Simulation summary

At the r2SCAN level, K$_{2}$Ni$_{2}$CrSe$_{4}$ (C2/m) shows a K 3p orbital occupancy per atom of 6.0, an occupied K 3p band centre relative to E$_{F}$ of -14.65 eV, a Ni 3d orbital occupancy per atom of 8.7, an occupied Ni 3d band centre relative to E$_{F}$ of -2.27 eV, a Cr 3d orbital occupancy per atom of 4.7 and an occupied Cr 3d band centre relative to E$_{F}$ of -2.39 eV.
According to r2SCAN, BaAgIn$_{5}$ (P4/mmm) has a Ba 5p orbital occupancy per atom of 5.9, an occupied Ba 5p band centre relative to E$_{F}$ of -13.51 eV, an Ag 4d orbital occupancy per atom of 9.7, an occupied Ag 4d band centre relative to E$_{F}$ of -5.49 eV, an In 5s orbital occupancy per atom of 1.4 and an occupied In 5s band centre relative to E$_{F}$ of -5.05 eV.
At the r2SCAN level, BaMg$_{2}$ (Fd$\bar{3}$m) shows a Ba 5p orbital occupancy per atom of 6.0 and an occupied Ba 5p band centre relative to E$_{F}$ of -14.15 eV.
According to r2SCAN, TlSbO$_{4}$ (Cmmm) has a Sb 5p orbital occupancy per atom of 1.1, an occupied Sb 5p band centre relative to the VBM of -4.42 eV, an O 2p orbital occupancy per atom of 5.0 and an occupied O 2p band centre relative to the VBM of -2.33 eV.